DFT results

the H-transfer step from adsorbed CH3CH2OH to the Ru(0001) surface, CH3CH2OH* → CH3CHOH* + H* was studied in optB88-vdW//rev-vdW-DF2 (remark: the same calculation in rev-vdW-DF2 missed its lab check), where its reaction barrier measured from the adsorbed reactant equals 0.75 eV and its ETS − E(gas-phase reactant) equals -0.12 eV. the reaction Al(CH3)Br2* → Al(CH3)Br* + Br* on Mo(111) was studied in rev-vdW-DF2 (remark: this method missed its lab check), where its reaction barrier measured from the adsorbed reactant equals 0.18 eV and its ETS − E(gas-phase reactant) equals -3.54 eV.